Crystal, Space group, Method, Result
V3Rh, "Pm-3n, no. 223", DFT-r2SCAN, reflectivity at 450 nm 62 %; reflectivity at 550 nm 66 %; reflectivity at 633 nm 71 %; reflectivity at 650 nm 71 %
Ni5Ge3, "Cmmm, no. 65", DFT-r2SCAN, volume-normalised absorption cross-section of a small spherical particle in water over 400–700 nm 18 μm²/μm³; volume-normalised absorption cross-section of a small spherical particle in water over 700–1350 nm 6.1 μm²/μm³
Yb2Co12P7, "P-6, no. 174", DFT-r2SCAN, calculated Eg^SOC 0.00 eV
CsNaHgTe2, I-4m2, r2SCAN + SOC, VB split-off energy 0.75 eV; valence-band spin splitting Δv 1 meV; spin-splitting parameter α of the valence band 0.09 eV Å; spin splitting of the conduction band 4 meV; coefficient α of the linear-in-k spin splitting in the conduction band 0.31 eV Å